{"compound": "bare Cu(111) slab", "system": "reaction [C3H7O]* + HfCp(NMe2)3 → NMe2* + [C3H7O]Hf(C5H5)(NMe2)2 (HfCp(NMe2)3 = (cyclopentadienyl)tris(dimethylamido)hafnium) at a full inhibitor layer of isopropanol (bound by iPrOH → C3H7O* + ½ H2; 3.4 per nm²), cell footprint 1.48 nm², gas pressure set to 10 Pa", "method": "transition-state theory on r²SCAN+rVV10", "remark": "not checked against measurements; an unconfirmed saddle; with estimated vibrations", "log10 of the pre-exponential factor for the reaction from the adsorbed state in s⁻¹ at 250 °C": 12.7, "log10 of the forward rate constant from the adsorbed state (s⁻¹) at 250 °C": -3.9}